According to transition-state theory on rev-vdW-DF2//r2SCAN+rVV10 (no better than guessing on published processes), the initial uptake of tricarbonyl(trimethylenemethane)ruthenium after the inhibitor butylamine (100 Pa; a layer with a one-molecule gap in each cell wherever it stays) on bare Ru(0001) versus amorphous SiO2 with 4.1 OH per nm² (precursor at 10 Pa) (remark: this method missed its lab check on sticking probabilities; first steps on ideal surfaces, not a film's selectivity; one patch of a glass that a learned potential made; the limits are for a further step that takes 1 s or no time; the reference surface relaxed to a lower form; the slab has a lower form; this approach missed its lab check on selectivity; uptake on Ru(0001) may be too high) has a lower limit of log_10[R_uptake(Ru(0001))/R_uptake(SiO2)] at 250 °C of 7.9, a lower limit of log_10[R_uptake(Ru(0001))/R_uptake(SiO2)] at 350 °C of 7.5, an upper bound on log10 of the uptake-rate ratio, Ru(0001) to SiO2, at 250 °C of 10.3 and an upper bound on log10 of the uptake-rate ratio, Ru(0001) to SiO2, at 350 °C of 11.6.